Calculated properties

crystal & space group & case & method & remark & cell spin magnetic moment [Bohr magnetons] & largest local magnetic moment (spin contribution) [Bohr magnetons] \\
\hline
orthorhombic ordered Zr$_{0.75}$Ti$_{0.25}$O$_{2}$ & #65 & Bi$_{\mathrm{Zr}}$ defect (site 1 of 2), on 1 of 6 sublattice sites & AM05 & doubtful & 0.414 & 0.081 \\
wolframite-type nickel(II) molybdate & - & Se$_{\mathrm{Mo}}$ defect, on 1 of 4 sublattice sites & DFT (r2SCAN) & not the ground state & 8 & 1.658 \\
trigonal Ba$_{3}$MgTaNbO$_{9}$ & #156 & neutral Nb$_{\mathrm{i}}$ defect, simulation box of 30 atoms & DFT (LDA) & doubtful: the moment doesn't fit the electron count, so bands are partly filled on this k-mesh & 2.368 & 1.464 \\
rhombohedral Al$_{6}$C$_{3}$N$_{2}$ & #166 & Ti$_{\mathrm{Al}}$ defect (next to 1 N), on 1 of 24 sublattice sites & DFT (r2SCAN) & doubtful: the moment doesn't fit the electron count, so bands are partly filled on this k-mesh & 1.25 & 0.608 \\
InO & I4/mmm & Pb substituting for In, 5.56% Pb & r2SCAN+rVV10 & doubtful & 0.259 & 0.028 \\
Cs2Sr2AsSb & P4mm & neutral Cs-on-Sr antisite, 24-atom cell & DFT (PBEsol) & doubtful & 0.327 & 0.081 \\
monoclinic Al$_{2}$B$_{5}$N$_{7}$ & #8 & Cd$_{\mathrm{Al}}$ defect, on 1 of 6 sublattice sites & DFT (r2SCAN) & - & 1 & 0.164 \\
orthorhombic iron disilicide & #64 & Ag$_{\mathrm{Fe}}$ defect (site 2 of 2), on 1 of 8 sublattice sites & TASK & - & 3.003 & 1.034 \\
hexagonal Bi$_{2}$Si$_{3}$O$_{9}$ & #176 & Hg$_{\mathrm{Bi}}$ defect, on 1 of 4 sublattice sites & rev-vdW-DF2 & doubtful & 0.436 & 0.062 \\
orthorhombic Mg$_{3}$MnO$_{4}$ & #65 & neutral V$_{\mathrm{Mn}}$ defect, simulation box of 32 atoms & rVV10+U & - & 5 & 4.618 \\
trigonal Cd$_{4}$Zn$_{4}$S$_{7}$Se & #156 & In$_{\mathrm{Zn}}$ defect (site 3 of 4), on 1 of 12 sublattice sites & r2SCAN+rVV10 & doubtful: the moment doesn't fit the electron count, so bands are partly filled on this k-mesh & 0.875 & 0.224 \\
BaCaBiBr & R-3m & neutral Br-on-Bi antisite, 32-atom cell & mBEEF & - & 2 & 0.072 \\